Relaxed structures from a DFT study of the etch step CCl4(g) → CCl3 (near the surface, with no covalent bond to it) + Cl (on 2 In), where the CCl3 is held as a cation (CCl4 breaking its C-Cl bond) on bare bixbyite In2O3(111)

They can include metastable forms, forms that only their symmetry keeps from distorting, and reference structures, such as a clean host or a free molecule. Many lattices were held, and may come from another functional. Learned potentials proposed many of the starting structures, and made any amorphous part.

A slab (1 C, 4 Cl, 48 In and 72 O atoms), relaxed in r2SCAN+rVV10 with the first 40 atoms held:
125
Lattice="14.3236 0 0 -7.1618 12.4046 0 0 0 25" pbc="T T F"
O -0.072 6.263 6
O 1.769 9.211 6
O -1.705 9.331 6
O 3.417 6.011 6.369
O -3.668 6.436 6.37
O 0.243 12.359 6.369
O 10.505 0.03 6.508
O 8.788 2.981 6.468
O 1.933 3.287 6.508
O 5.347 3.3 6.468
O 7.343 6.12 6.468
O 9.039 9.083 6.508
In -0.003 8.268 6.784
In 6.966 1.944 6.857
In 9.152 5.06 6.857
In 5.36 5.396 6.857
In -1.804 5.543 6.966
In 3.259 8.071 6.965
In -1.463 11.191 6.966
In 10.611 2.016 7.104
In 3.6 2.203 7.105
In 1.517 5.307 7.093
In 7.267 8.181 7.105
In -3.327 8.433 7.094
In 1.802 11.065 7.093
In 0.326 2.225 7.333
In -5.4 11.005 7.333
In 5.066 11.575 7.333
O 1.904 0.682 7.372
O 12.775 1.308 7.37
O 6.798 10.41 7.373
O 5.116 0.781 7.595
O 11.085 4.04 7.595
O 5.277 7.579 7.595
O -0.346 4.232 7.854
O 3.665 9.989 7.854
O -3.326 10.585 7.854
O 1.596 7.308 8.069
O -1.633 7.364 8.07
O 0.03 10.133 8.069
O 7.22 2.198 8.967
O 5.453 5.052 8.966
O 8.806 5.156 8.966
O 10.519 1.813 9.244
O 3.47 2.384 9.243
O 7.489 8.203 9.243
O 1.931 4.865 9.378
O -3.919 8.295 9.376
O 1.978 11.645 9.377
O 0.308 1.986 9.478
O -5.598 11.142 9.478
O 5.284 11.678 9.477
In 5.351 1.289 9.768
In 10.527 3.988 9.765
In 5.602 7.123 9.765
In 2.044 0.827 9.854
In 12.581 1.356 9.854
In 6.855 10.218 9.851
In -0.002 4.134 9.985
In 7.16 4.134 9.989
In -3.584 10.337 9.983
In 3.579 10.335 9.983
In 1.739 6.912 10.124
In -2.051 7.438 10.124
In 0.305 10.456 10.129
In 8.716 1.144 10.213
In 3.79 4.279 10.211
In 8.97 6.979 10.212
O -0.31 6.283 10.5
O 1.881 8.991 10.498
O -1.572 9.529 10.489
O -1.935 3.402 10.598
O 5.18 9.026 10.599
O -3.248 12.376 10.601
O 6.827 0.066 10.743
O 10.849 5.881 10.737
O 3.8 6.454 10.736
O 5.509 3.118 11.007
O 8.867 3.226 11.011
O 7.099 6.07 11.013
O 1.63 0.901 11.911
O 12.733 0.952 11.91
O 7.129 10.542 11.908
O 0.343 4.032 12.115
O -3.844 10.089 12.111
O 3.501 10.688 12.11
O 9.046 0.698 12.369
O 3.233 4.225 12.381
O 9.202 7.486 12.38
In -0.326 6.045 12.642
O 1.546 6.963 12.618
O -1.911 7.583 12.609
In 2.091 9.107 12.644
In -1.768 9.663 12.63
O 0.355 10.259 12.574
In 7.064 0.084 12.887
In -1.517 2.963 12.881
In 10.722 6.062 12.874
In 3.705 6.256 12.873
In 5.357 9.602 12.875
In -3.834 12.236 12.886
In 11.052 0.201 13.008
In 1.801 2.725 13.021
In 8.623 9.48 13.019
In 8.961 2.872 13.119
In 5.166 3.209 13.116
In 7.353 6.323 13.121
In -7.16 12.402 13.205
O 6.972 2.159 13.5
O -1.931 4.984 13.485
O 8.973 4.97 13.534
O 5.527 5.291 13.52
O 3.812 8.244 13.485
O -1.881 11.575 13.493
O 3.666 1.829 13.627
O 10.911 2.27 13.606
O 6.915 8.313 13.626
O 0.068 2.006 13.996
O -5.456 11.337 13.996
O 5.388 11.45 13.996
Cl 0.263 11.749 15.725
Cl 3.193 11.745 15.749
Cl 8.884 1.749 16.425
C 1.727 12.396 16.539
Cl 1.702 11.891 18.223

A slab (1 C, 4 Cl, 48 In and 72 O atoms), relaxed in r2SCAN+rVV10 with the first 40 atoms held:
125
Lattice="14.3236 0 0 -7.1618 12.4046 0 0 0 25" pbc="T T F"
O -0.072 6.263 6
O 1.769 9.211 6
O -1.705 9.331 6
O 3.417 6.011 6.369
O -3.668 6.436 6.37
O 0.243 12.359 6.369
O 10.505 0.03 6.508
O 8.788 2.981 6.468
O 1.933 3.287 6.508
O 5.347 3.3 6.468
O 7.343 6.12 6.468
O 9.039 9.083 6.508
In -0.003 8.268 6.784
In 6.966 1.944 6.857
In 9.152 5.06 6.857
In 5.36 5.396 6.857
In -1.804 5.543 6.966
In 3.259 8.071 6.965
In -1.463 11.191 6.966
In 10.611 2.016 7.104
In 3.6 2.203 7.105
In 1.517 5.307 7.093
In 7.267 8.181 7.105
In -3.327 8.433 7.094
In 1.802 11.065 7.093
In 0.326 2.225 7.333
In -5.4 11.005 7.333
In 5.066 11.575 7.333
O 1.904 0.682 7.372
O 12.775 1.308 7.37
O 6.798 10.41 7.373
O 5.116 0.781 7.595
O 11.085 4.04 7.595
O 5.277 7.579 7.595
O -0.346 4.232 7.854
O 3.665 9.989 7.854
O -3.326 10.585 7.854
O 1.596 7.308 8.069
O -1.633 7.364 8.07
O 0.03 10.133 8.069
O 7.211 2.211 8.961
O 5.45 5.051 8.966
O 8.804 5.175 8.957
O 10.52 1.824 9.234
O 3.477 2.383 9.242
O 7.487 8.205 9.24
O 1.927 4.865 9.387
O -3.923 8.297 9.371
O 1.981 11.641 9.355
O 0.29 1.977 9.486
O -5.603 11.143 9.481
O 5.286 11.677 9.478
In 2.049 0.833 9.83
In 5.363 1.274 9.787
In 10.527 3.998 9.76
In 5.598 7.117 9.758
In 6.85 10.214 9.826
In 12.56 1.346 9.879
In -0.007 4.129 9.991
In 7.158 4.146 9.988
In -3.584 10.336 9.98
In 3.575 10.34 9.983
In 1.741 6.92 10.128
In -2.047 7.443 10.121
In 0.304 10.462 10.137
In 8.703 1.155 10.166
In 3.789 4.275 10.214
In 8.97 6.982 10.206
O -0.31 6.28 10.504
O 1.907 8.994 10.51
O -1.587 9.525 10.476
O -1.942 3.392 10.622
O 5.185 9.019 10.59
O -3.26 12.375 10.597
O 10.858 5.888 10.734
O 3.802 6.449 10.739
O 6.833 0.064 10.766
O 5.511 3.12 11.009
O 8.87 3.283 10.994
O 7.096 6.083 11.012
O 1.642 0.924 11.891
O 7.103 10.546 11.902
O 12.657 0.922 11.952
O 0.33 4.024 12.127
O -3.847 10.101 12.116
O 3.559 10.677 12.119
O 9.089 0.777 12.217
O 3.236 4.218 12.385
O 9.197 7.498 12.373
O 0.351 10.231 12.484
In -0.328 6.046 12.646
O 1.546 6.967 12.632
O -1.912 7.589 12.619
In -1.762 9.677 12.621
In 2.1 9.129 12.678
In 5.357 9.554 12.834
In -1.548 2.952 12.889
In 10.725 6.076 12.867
In 3.7 6.243 12.873
In -3.799 12.248 12.881
In 7.199 0.029 12.973
In 1.8 2.734 13.024
In 8.625 9.492 13.011
In 0.02 0.023 13.092
In 10.941 0.17 13.106
In 8.966 2.879 13.088
In 5.193 3.184 13.118
In 7.357 6.32 13.117
O 7.005 2.142 13.511
O -1.937 4.98 13.494
O 8.986 4.981 13.536
O 5.535 5.281 13.519
O 3.821 8.229 13.491
O -1.842 11.591 13.466
O 3.66 1.835 13.64
O 6.923 8.321 13.635
O 10.896 2.262 13.701
O 0.053 1.99 13.995
O -5.472 11.364 13.973
O 5.433 11.441 14.032
Cl 1.917 11.744 14.889
Cl 5.479 12.15 16.199
Cl 11.291 2.168 16.862
C 11.561 0.539 17.114
Cl 3.334 12.111 18.111

A slab (1 C, 4 Cl, 48 In and 72 O atoms), relaxed in r2SCAN+rVV10 with the first 40 atoms held:
125
Lattice="14.3236 0 0 -7.1618 12.4046 0 0 0 25" pbc="T T F"
O -0.072 6.263 6
O 1.769 9.211 6
O -1.705 9.331 6
O 3.417 6.011 6.369
O -3.668 6.436 6.37
O 0.243 12.359 6.369
O 10.505 0.03 6.508
O 8.788 2.981 6.468
O 1.933 3.287 6.508
O 5.347 3.3 6.468
O 7.343 6.12 6.468
O 9.039 9.083 6.508
In -0.003 8.268 6.784
In 6.966 1.944 6.857
In 9.152 5.06 6.857
In 5.36 5.396 6.857
In -1.804 5.543 6.966
In 3.259 8.071 6.965
In -1.463 11.191 6.966
In 10.611 2.016 7.104
In 3.6 2.203 7.105
In 1.517 5.307 7.093
In 7.267 8.181 7.105
In -3.327 8.433 7.094
In 1.802 11.065 7.093
In 0.326 2.225 7.333
In -5.4 11.005 7.333
In 5.066 11.575 7.333
O 1.904 0.682 7.372
O 12.775 1.308 7.37
O 6.798 10.41 7.373
O 5.116 0.781 7.595
O 11.085 4.04 7.595
O 5.277 7.579 7.595
O -0.346 4.232 7.854
O 3.665 9.989 7.854
O -3.326 10.585 7.854
O 1.596 7.308 8.069
O -1.633 7.364 8.07
O 0.03 10.133 8.069
O 7.22 2.199 8.966
O 5.452 5.05 8.967
O 8.806 5.155 8.966
O 10.519 1.813 9.242
O 3.471 2.384 9.244
O 7.488 8.202 9.243
O 1.931 4.864 9.379
O -3.921 8.295 9.373
O 1.977 11.642 9.376
O 0.305 1.985 9.479
O -5.598 11.143 9.477
O 5.284 11.678 9.479
In 5.351 1.289 9.768
In 10.527 3.988 9.764
In 5.602 7.122 9.765
In 6.854 10.217 9.85
In 2.044 0.828 9.853
In 12.579 1.355 9.858
In -0.004 4.133 9.986
In 7.161 4.133 9.989
In -3.586 10.337 9.981
In 3.579 10.334 9.984
In 1.74 6.91 10.123
In -2.051 7.439 10.122
In 0.303 10.453 10.13
In 8.719 1.141 10.21
In 3.79 4.278 10.213
In 8.969 6.979 10.211
O -0.31 6.283 10.499
O 1.883 8.989 10.496
O -1.578 9.529 10.485
O -1.937 3.403 10.602
O 5.181 9.024 10.6
O -3.25 12.377 10.601
O 6.828 0.07 10.739
O 10.85 5.882 10.734
O 3.801 6.453 10.738
O 5.512 3.116 11.011
O 8.868 3.222 11.011
O 7.099 6.069 11.012
O 1.626 0.902 11.91
O 12.717 0.96 11.916
O 7.132 10.54 11.904
O 0.341 4.032 12.116
O -3.846 10.09 12.11
O 3.499 10.679 12.112
O 9.055 0.695 12.365
O 3.233 4.224 12.381
O 9.202 7.487 12.378
O 0.348 10.265 12.547
In -0.327 6.045 12.641
O 1.546 6.966 12.62
O -1.91 7.585 12.608
In 2.086 9.108 12.644
In -1.772 9.667 12.627
In 7.068 0.079 12.881
In -1.523 2.962 12.887
In 10.722 6.065 12.871
In 3.707 6.252 12.873
In 5.359 9.604 12.875
In -3.838 12.238 12.884
In 11.055 0.185 13.03
In 1.799 2.726 13.022
In 8.622 9.479 13.019
In 8.962 2.869 13.117
In 5.17 3.204 13.119
In 7.353 6.322 13.119
In 7.161 12.402 13.206
O 6.979 2.147 13.514
O -1.933 4.983 13.483
O 8.974 4.968 13.519
O 5.53 5.285 13.52
O 3.816 8.236 13.492
O -1.885 11.582 13.49
O 3.665 1.83 13.628
O 10.906 2.262 13.646
O 6.915 8.312 13.626
O 0.067 2.008 13.998
O -5.456 11.338 13.995
O 5.397 11.451 13.992
Cl 2.627 9.99 15.584
Cl 0.134 11.488 15.743
Cl 9.837 0.472 15.84
C 1.818 11.396 16.33
Cl 1.832 11.232 18.076

A slab (1 C, 4 Cl, 48 In and 72 O atoms), relaxed in r2SCAN+rVV10 with the first 40 atoms held:
125
Lattice="14.3236 0 0 -7.1618 12.4046 0 0 0 25" pbc="T T F"
O -0.072 6.263 6
O 1.769 9.211 6
O -1.705 9.331 6
O 3.417 6.011 6.369
O -3.668 6.436 6.37
O 0.243 12.359 6.369
O 10.505 0.03 6.508
O 8.788 2.981 6.468
O 1.933 3.287 6.508
O 5.347 3.3 6.468
O 7.343 6.12 6.468
O 9.039 9.083 6.508
In -0.003 8.268 6.784
In 6.966 1.944 6.857
In 9.152 5.06 6.857
In 5.36 5.396 6.857
In -1.804 5.543 6.966
In 3.259 8.071 6.965
In -1.463 11.191 6.966
In 10.611 2.016 7.104
In 3.6 2.203 7.105
In 1.517 5.307 7.093
In 7.267 8.181 7.105
In -3.327 8.433 7.094
In 1.802 11.065 7.093
In 0.326 2.225 7.333
In -5.4 11.005 7.333
In 5.066 11.575 7.333
O 1.904 0.682 7.372
O 12.775 1.308 7.37
O 6.798 10.41 7.373
O 5.116 0.781 7.595
O 11.085 4.04 7.595
O 5.277 7.579 7.595
O -0.346 4.232 7.854
O 3.665 9.989 7.854
O -3.326 10.585 7.854
O 1.596 7.308 8.069
O -1.633 7.364 8.07
O 0.03 10.133 8.069
O 7.219 2.197 8.967
O 5.453 5.051 8.966
O 8.807 5.155 8.966
O 10.519 1.813 9.244
O 3.47 2.384 9.243
O 7.489 8.203 9.243
O 1.931 4.865 9.378
O -3.919 8.295 9.376
O 1.977 11.645 9.376
O 0.308 1.986 9.478
O -5.598 11.142 9.478
O 5.283 11.678 9.477
In 5.35 1.289 9.768
In 10.528 3.987 9.765
In 5.602 7.122 9.764
In 2.045 0.827 9.854
In 12.581 1.356 9.854
In 6.854 10.218 9.851
In -0.002 4.133 9.985
In 7.16 4.133 9.988
In -3.584 10.337 9.983
In 3.579 10.335 9.982
In 1.739 6.91 10.124
In -2.051 7.438 10.123
In 0.304 10.455 10.128
In 8.716 1.143 10.212
In 3.79 4.279 10.211
In 8.97 6.978 10.212
O -0.312 6.281 10.498
O 1.881 8.992 10.495
O -1.574 9.529 10.489
O -1.935 3.402 10.599
O 5.18 9.025 10.599
O -3.248 12.376 10.601
O 6.827 0.065 10.741
O 10.849 5.881 10.736
O 3.801 6.454 10.735
O 5.509 3.118 11.007
O 8.867 3.225 11.009
O 7.099 6.07 11.012
O 1.63 0.9 11.911
O 12.734 0.951 11.909
O 7.129 10.541 11.907
O 0.343 4.031 12.115
O -3.845 10.088 12.111
O 3.5 10.688 12.109
O 9.045 0.698 12.367
O 3.233 4.225 12.381
O 9.203 7.485 12.38
In -0.327 6.044 12.64
O 1.546 6.963 12.61
O -1.911 7.582 12.608
In 2.09 9.107 12.64
In -1.769 9.662 12.63
O 0.354 10.258 12.572
In 7.063 0.084 12.885
In -1.517 2.963 12.882
In 10.722 6.06 12.873
In 3.705 6.256 12.872
In 5.357 9.601 12.873
In -3.835 12.236 12.886
In 11.052 0.201 13.006
In 1.801 2.724 13.021
In 8.622 9.478 13.018
In 8.96 2.871 13.117
In 5.166 3.209 13.116
In 7.353 6.321 13.12
In -7.16 12.401 13.204
O 6.972 2.158 13.5
O -1.93 4.984 13.485
O 8.973 4.968 13.533
O 5.527 5.291 13.52
O 3.811 8.244 13.482
O -1.882 11.574 13.492
O 3.666 1.829 13.627
O 10.91 2.269 13.605
O 6.915 8.312 13.625
O 0.068 2.005 13.996
O -5.456 11.336 13.996
O 5.388 11.448 13.994
Cl 0.264 11.734 15.713
Cl 3.197 11.739 15.736
Cl 8.88 1.733 16.43
C 1.728 12.378 16.53
Cl 1.704 11.86 18.21

A slab (1 C, 4 Cl, 48 In and 72 O atoms), relaxed in r2SCAN+rVV10 with the first 40 atoms held:
125
Lattice="14.3236 0 0 -7.1618 12.4046 0 0 0 25" pbc="T T F"
O -0.072 6.263 6
O 1.769 9.211 6
O -1.705 9.331 6
O 3.417 6.011 6.369
O -3.668 6.436 6.37
O 0.243 12.359 6.369
O 10.505 0.03 6.508
O 8.788 2.981 6.468
O 1.933 3.287 6.508
O 5.347 3.3 6.468
O 7.343 6.12 6.468
O 9.039 9.083 6.508
In -0.003 8.268 6.784
In 6.966 1.944 6.857
In 9.152 5.06 6.857
In 5.36 5.396 6.857
In -1.804 5.543 6.966
In 3.259 8.071 6.965
In -1.463 11.191 6.966
In 10.611 2.016 7.104
In 3.6 2.203 7.105
In 1.517 5.307 7.093
In 7.267 8.181 7.105
In -3.327 8.433 7.094
In 1.802 11.065 7.093
In 0.326 2.225 7.333
In -5.4 11.005 7.333
In 5.066 11.575 7.333
O 1.904 0.682 7.372
O 12.775 1.308 7.37
O 6.798 10.41 7.373
O 5.116 0.781 7.595
O 11.085 4.04 7.595
O 5.277 7.579 7.595
O -0.346 4.232 7.854
O 3.665 9.989 7.854
O -3.326 10.585 7.854
O 1.596 7.308 8.069
O -1.633 7.364 8.07
O 0.03 10.133 8.069
O 7.219 2.196 8.967
O 5.453 5.048 8.966
O 8.806 5.153 8.967
O 10.518 1.814 9.243
O 3.472 2.383 9.243
O 7.488 8.202 9.243
O 1.935 4.861 9.374
O -3.915 8.296 9.378
O 1.978 11.644 9.378
O 0.306 1.984 9.477
O -5.598 11.142 9.479
O 5.284 11.677 9.479
In 5.35 1.289 9.765
In 10.528 3.989 9.766
In 5.602 7.122 9.764
In 2.044 0.827 9.85
In 12.579 1.355 9.855
In 6.855 10.217 9.857
In -0.001 4.129 9.981
In 7.16 4.132 9.988
In -3.583 10.336 9.986
In 3.579 10.334 9.985
In 1.741 6.907 10.122
In -2.046 7.441 10.129
In 0.302 10.455 10.124
In 8.719 1.142 10.213
In 3.791 4.277 10.211
In 8.97 6.979 10.212
O -0.306 6.271 10.482
O 1.871 8.993 10.497
O -1.571 9.541 10.497
O -1.937 3.401 10.601
O 5.178 9.025 10.6
O -3.249 12.377 10.6
O 6.831 0.065 10.736
O 10.844 5.88 10.739
O 3.801 6.454 10.734
O 5.513 3.112 11.013
O 8.866 3.216 11.012
O 7.095 6.067 11.01
O 1.627 0.906 11.905
O 12.722 0.958 11.911
O 7.13 10.533 11.915
O 0.34 4.026 12.111
O -3.845 10.09 12.116
O 3.492 10.684 12.114
O 9.042 0.688 12.382
O 3.233 4.223 12.378
O 9.19 7.488 12.373
O -1.888 7.577 12.548
In -0.325 6.033 12.624
O 1.546 6.955 12.603
In 2.085 9.098 12.639
In -1.773 9.667 12.645
O 0.353 10.262 12.616
In 7.049 0.084 12.872
In -1.526 2.964 12.887
In 10.714 6.072 12.88
In 3.705 6.252 12.87
In 5.349 9.605 12.881
In -3.841 12.241 12.881
In 11.057 0.194 13.022
In 1.797 2.725 13.022
In 8.627 9.475 13.034
In 8.958 2.873 13.12
In 5.164 3.205 13.12
In 7.35 6.321 13.116
In 14.318 0 13.199
O 6.974 2.147 13.521
O -1.936 4.988 13.481
O 8.968 4.969 13.521
O 5.527 5.285 13.521
O 3.805 8.239 13.482
O -1.887 11.593 13.484
O 3.66 1.832 13.636
O 10.9 2.257 13.629
O 6.896 8.307 13.632
O 0.063 2.009 13.995
O -5.462 11.351 13.992
O 5.384 11.456 13.995
Cl -2.808 8.111 15.261
Cl 8.744 8.513 15.958
C -3.921 8.781 16.536
Cl -3.596 10.484 16.724
Cl -3.653 7.904 18.036
